Calculations on tetragonal CoTa₂ (space group I4/mcm, no. 140) (biaxial ε∥ = +1%, (110) plane) with EAM (force field) yield an energy relative to the unstrained cell of 2.418 meV/atom and a mean in-plane stress, positive in tension of 2.444 GPa.
Calculations on H4Hg2N2BrCl (space group Pmm2) (+2.4% biaxial strain in the (001) plane) with DFT (PBEsol) yield an energy relative to the unstrained cell of 2.518 meV/atom and a mean in-plane stress, positive in tension of 1.172 GPa.
With DFT (PBEsol), we obtain for hexagonal BiPbRb (space group P6₃mc, no. 186) (biaxial ε∥ = +2%, (112̄0) plane) an energy relative to the unstrained cell of 3.030 meV/atom and a mean in-plane stress, positive in tension of 0.603 GPa.
With DFT-LDA, we obtain for hexagonal PbMgSSe (space group P6̄m2, no. 187) (biaxial ε∥ = +0.8%, (0001) plane) an energy relative to the unstrained cell of 0.833 meV/atom and a mean in-plane stress, positive in tension of 0.877 GPa.
With SevenNet-l3i5 (machine-learned potential), we obtain for Nb5V2 (space group I4/mmm) (-3.6% biaxial strain in the (001) plane) an energy relative to the unstrained cell of 18.56 meV/atom and a mean in-plane stress, positive in tension of -4.261 GPa.
With PET-OMat-S (machine-learned potential), we obtain for tetragonal Rh₅NiMo₄Mg₂ (space group I4/mmm, no. 139) (biaxial ε∥ = +2%, (001) plane) an energy relative to the unstrained cell of 9.278 meV/atom and a mean in-plane stress, positive in tension of 4.934 GPa.
With PET-OMat-S (machine-learned potential), we obtain for tetragonal Zn₂Cu₄MnMg (space group P4/mmm, no. 123) (biaxial ε∥ = -3%, (100) plane) an energy relative to the unstrained cell of 17.33 meV/atom and a mean in-plane stress, positive in tension of -7.441 GPa.
Calculations on β-Sn (sheared by +4.5% between the [110] and [001] axes) with PET-OMAD-S (machine-learned potential) yield an energy relative to the unstrained cell of 2.736 meV/atom and a shear stress of 0.738 GPa.
Calculations on alpha-B2O3 (space group P3121) (+3% uniaxial strain along [0001], other dimensions held) with r2SCAN meta-GGA yield an energy relative to the unstrained cell of 0.769 meV/atom and a uniaxial stress, positive in tension of 1.513 GPa.
With optPBE-vdW, we obtain for BaAl2O4 (space group P6322) (+2.4% biaxial strain in the (0001) plane, other dimensions held) an energy relative to the unstrained cell of 9.888 meV/atom and a mean in-plane stress, positive in tension of 4.384 GPa.
Calculations on trigonal Ga₃In₃P₅As (space group P3m1, no. 156) (uniaxial strain ∥ [11̄00]: +1%) with r2SCAN meta-GGA yield an energy relative to the unstrained cell of 0.784 meV/atom and a uniaxial stress, positive in tension of 1.103 GPa.
Calculations on cubic CoRuMoNb (space group F4̄3m, no. 216) (+2.4% axial strain along [111] at fixed cross-section) with SevenNet-0 (machine-learned potential) yield an energy relative to the unstrained cell of 8.071 meV/atom and a uniaxial stress, positive in tension of 7.151 GPa.